DFT results

crystal; case; method; remark; result
gaseous RhOF2⁺; cation of: difluorooxorhodium; ωB97M-V//ωB97X-D3(BJ); a ground state's spin is unsure; ground-state spin multiplicity 1
B-doped wurtzite AlN with B on 4.17% of cation sites; (0001) epitaxial film, biaxial strain of -1%, alloy modelled by one Al46B2N48 SQS, spatially uniform P reversal passing through hexagonal BN-like layers; LDA; -; spontaneous polarization (half the charge switched along c) 143.2 μC/cm²